{"formula": "Nb4Cr4CN3", "sg": "#38", "xc": "hybrid DFT (HSE06)", "density of states within about 0.4 eV of the Fermi level [states/eV per atom]": 0.269}
{"formula": "TiMoSi", "sg": "P31m", "case": "Hf substituting for Ti, 1 in 9", "xc": "DFT-PBEsol", "density of states within about 0.4 eV of the Fermi level [states/eV per atom]": 0.829}
{"formula": "CrAuSe4", "sg": "P2/m", "case": "neutral Au vacancy, 24-atom cell", "xc": "DFT-PBEsol", "density of states within about 0.4 eV of the Fermi level [states/eV per atom]": 0.294, "net spin moment of the cell [μB]": 0.001, "largest spin moment on one atom [μB]": 2.712}
{"formula": "MgFePd6", "sg": "P4/mmm", "case": "In substituting for Mg, 1 in 4", "xc": "OFR2", "density of states within about 0.4 eV of the Fermi level [states/eV per atom]": 0.808, "spin polarisation near the Fermi level [%]": -13.27, "net spin moment of the cell [μB]": 17.38, "largest spin moment on one atom [μB]": 3.281}
{"formula": "Ti3Ge", "sg": "#139", "case": "point defect Si_Ge, 1 in every 9 substituted", "xc": "DFT-PBEsol", "density of states within about 0.4 eV of the Fermi level [states/eV per atom]": 1.140}
{"formula": "V2Mo7", "sg": "P-3m1", "case": "neutral V vacancy, 36-atom cell", "xc": "DFT (r2SCAN)", "density of states within about 0.4 eV of the Fermi level [states/eV per atom]": 0.640}
{"formula": "HfCo2P2", "sg": "#164", "case": "point defect N_i^{0}, periodic cell with 30 atoms", "xc": "r2SCAN+rVV10", "density of states within about 0.4 eV of the Fermi level [states/eV per atom]": 0.587}
{"formula": "Cr3Si-type Mo3Sn", "case": "point defect Si_Sn, 1 in every 8 substituted", "xc": "hybrid DFT (HSE06)", "density of states within about 0.4 eV of the Fermi level [states/eV per atom]": 0.451}
{"formula": "Cu2Al3", "sg": "#164", "case": "point defect Fe_Cu, 1 in every 12 substituted", "xc": "DFT (LDA)", "density of states within about 0.4 eV of the Fermi level [states/eV per atom]": 0.272}
{"formula": "La2ScIr4Sb3", "sg": "#21", "case": "point defect Ag_Ir (site 1 of 3), 1 in every 12 substituted", "xc": "r2SCAN-L", "density of states within about 0.4 eV of the Fermi level [states/eV per atom]": 0.629}
{"formula": "Mn2GeS4", "sg": "Fd-3m", "case": "neutral Ge-on-Mn antisite, 28-atom cell", "xc": "DFT (r2SCAN)", "density of states within about 0.4 eV of the Fermi level [states/eV per atom]": 0.266, "spin polarisation near the Fermi level [%]": 51.26, "net spin moment of the cell [μB]": 33.99, "largest spin moment on one atom [μB]": 4.394}
{"formula": "Pd4Cd3Ag2", "sg": "Immm", "xc": "DFT (r2SCAN)", "density of states within about 0.4 eV of the Fermi level [states/eV per atom]": 0.313, "energy of mixing from Pd4Ag5 and Pd4Cd5 in the I4/mmm structure [meV/atom]": -45.01}
{"formula": "La3Ti2N6", "sg": "#139", "xc": "OFR2", "density of states within about 0.4 eV of the Fermi level [states/eV per atom]": 0.315}
{"formula": "ScSb", "sg": "P63/mmc", "case": "neutral Sc-on-Sb antisite (site 2 of 2), 32-atom cell", "xc": "rMS-RPBEl", "density of states within about 0.4 eV of the Fermi level [states/eV per atom]": 0.447}
{"formula": "AlB2-type YbB2", "case": "point defect O_B, 1 in every 36 substituted", "xc": "MS-PBEl", "density of states within about 0.4 eV of the Fermi level [states/eV per atom]": 0.286}
{"formula": "CoIn6", "sg": "#123", "xc": "vdW-DF3-opt2", "density of states within about 0.4 eV of the Fermi level [states/eV per atom]": 0.618}
{"formula": "Sc3SiTe2", "sg": "#12", "xc": "TASK", "density of states within about 0.4 eV of the Fermi level [states/eV per atom]": 0.388}
{"formula": "SrHf7C8", "sg": "P4/mmm", "case": "far pair", "xc": "MS1", "density of states within about 0.4 eV of the Fermi level [states/eV per atom]": 0.272}
{"formula": "In4Ga2SbP5", "sg": "#12", "xc": "DFT-PBEsol", "density of states within about 0.4 eV of the Fermi level [states/eV per atom]": 0.438, "energy of mixing from In2GaSb3 and In2GaP3 in the C2/m structure [meV/atom]": 9.689}
{"formula": "ZrMn6AlSn5", "sg": "P-6m2", "case": "Pb substituting for Sn (site 3 of 4), 1 in 15", "xc": "DFT-PBEsol", "density of states within about 0.4 eV of the Fermi level [states/eV per atom]": 0.626, "spin polarisation near the Fermi level [%]": 7.27, "net spin moment of the cell [μB]": 36.27, "largest spin moment on one atom [μB]": 2.225}
{"formula": "IrNi3Ge2", "sg": "Pmc21", "case": "Al substituting for Ge (next to 4 Ir and 5 Ni), 1 in 8", "xc": "HISS", "density of states within about 0.4 eV of the Fermi level [states/eV per atom]": 0.243}
{"formula": "NbRh5Si", "sg": "#123", "xc": "v2-sregTM", "density of states within about 0.4 eV of the Fermi level [states/eV per atom]": 0.709}
{"formula": "SrCa2LaIr", "sg": "#10", "case": "point defect Pt_Ir, 1 in every 6 substituted", "xc": "vdW-DF-cx", "density of states within about 0.4 eV of the Fermi level [states/eV per atom]": 0.688}
{"formula": "ZrTi3N4", "sg": "#47", "case": "point defect Hf_Ti (site 1 of 2), 1 in every 12 substituted", "xc": "DFT (LDA)", "density of states within about 0.4 eV of the Fermi level [states/eV per atom]": 0.400}